Simulation summary

Compound, Case, Functional, Remark, Result
amorphous In-Ga-Zn-O (In:Ga:Zn = 1:4:1), "O atom (bonded to 1 In, 2 Ga and 1 Zn; 2.98 Å from the defect) at an O vacancy holding two H (charge 0; as two H on metals; the missing O was bonded to 1 In, 1 Ga and 1 Zn; nearest metals Zn at 2.1 Å, Ga at 2.2 Å, In at 2.6 Å, Ga at 2.8 Å and Zn at 3.1 Å)", HSE06 on r2SCAN geometries, such values missed their lab check; a learned potential made the glass, ¹⁷O quadrupolar coupling constant C_Q 2.63 MHz
non-crystalline Ga-Zn oxide of metal composition Ga:Zn = 2:1, "O atom (bonded to 2 Ga and 1 Zn at 1.82 to 2.12 Å), non-defective cell, melt-quench realization 5", HSE06 on r2SCAN geometries, "such values missed their lab check; a learned potential made the glass; the sign means little, as η is near 1", ¹⁷O quadrupolar coupling constant C_Q 4.90 MHz
non-crystalline Ga-Zn oxide of metal composition Ga:Zn = 5:1, "O atom (bonded to 3 Ga at 1.86 to 1.93 Å), non-defective cell, melt-quench realization 3", HSE06 on r2SCAN geometries, such values missed their lab check; a learned potential made the glass, ¹⁷O quadrupolar coupling constant C_Q 5.88 MHz
amorphous In-Ga oxide (In:Ga = 1:1), "O atom (bonded to 2 In and 1 Ga at 1.82 to 2.11 Å), defect-free, quenched sample 7", r2SCAN meta-GGA, such values missed their lab check; a learned potential made the glass, ¹⁷O quadrupolar coupling constant C_Q 5.67 MHz; ηQ 0.47